WC run on K [Im-3m], (110) surface, 7.5 Å film (remark: doubtful: it includes the strain energy of another functional's geometry) finished: surface energy = 0.1 J m-2 [measured: K (bcc, Im-3m): mean surface energy 0.149 J/m²]
MACE-MPA-0 (machine-learned potential) run on cubic lithium iodide (001) surface, t_film = 14.8 Å finished: surface energy = 0.1 J m-2